| compound | space group | case | functional | remark | electron affinity χ [eV] |
|---|---|---|---|---|---|
| Zn2STe | R3m | (11-20) surface, 6.1 Å film | LDA | - | 3.96 |
| In3Ga2As3Sb2 (010) surface | Imm2 | 6.5 Å thick layer | r2SCAN | - | 4.58 |
| RhPoAt | C2/m | sheet, 2 layers | N12-SX | - | 3.55 |
| TaNbP2 (010) surface | Pc | 14.1 Å thick layer | HSE06 | - | 3.81 |
| CoPS | P21/c | (001) surface, 13.3 Å film | HSE06 | - | 4.70 |
| CdZn2STe2 (11-20) surface | P3m1 | 4.2 Å thick layer | r2SCAN | - | 3.11 |
| BeGeN2 (100) surface | Pna2_1 | 12.9 Å thick layer | HISS | - | 3.39 |
| BaZnO2 (barium zincate) | Pna2_1 | (100)-oriented surface, 6.3 Å thick layer | PBEsol | - | 1.30 |
| K2MgH4 (001) surface | I4/mmm | 6.7 Å thick layer | PBEsol+D3 | - | 0.68 |
| K2CdSnS4 (001) surface | I-42m | 6.7 Å thick layer | r2SCAN | - | 5.59 |
| SrLaGaO4 | I4mm | (100) surface, 7.7 Å film | r2SCAN | - | 1.47 |
| HfZr3S8 | P2/m | sheet, 1 layer | r²SCAN+D3(BJ) | - | 5.23 |
| N2S3Cl2 (thiodithiazyl dichloride) | P2_1 | atomically thin sheet, 2L | LDA | doubtful | 4.43 |
| SrScCuSeTe2 (110) surface | Cmcm | 4.0 Å thick layer | TM | - | 3.92 |
| MgCd3Zn2S6 (10-10) surface | P31m | 17.9 Å thick layer | r²SCAN+D4 | - | 3.90 |
| LaYCu2O4 (11-20) surface | P-3m1 | 5.5 Å thick layer | PBEsol | - | 1.79 |
| Y2Se3 (yttrium(III) selenide) | R-3c | (10-11)-oriented surface, 11.7 Å thick layer | r²SCAN+rVV10 | - | 3.57 |
| Ge2Si | P-3m1 | (10-10) surface, 3.4 Å film, hydrogen-capped | HSE06 | - | 2.44 |
| La2SeF2Cl2 | R-3m | atomically thin sheet, 2L | r²SCAN+D3(BJ) | - | 3.96 |
| Pb2SO4F2 | C2/c | (001) surface, 16.4 Å film | LDA | - | 2.23 |
| Ag2TeS | Cmc21 | (100) surface, 11.1 Å film | LDA | - | 4.65 |
| YMoO3 (100) surface | Pnma | 11.8 Å thick layer | HISS | not the ground state | 2.33 |
| GaNbO4 | Pnc2 | (010) surface, 7.0 Å film | PBEsol | - | 5.65 |
| Ba3In2As4 | C2/m | (110) surface, 12.5 Å film | r²SCAN+SOC | - | 2.80 |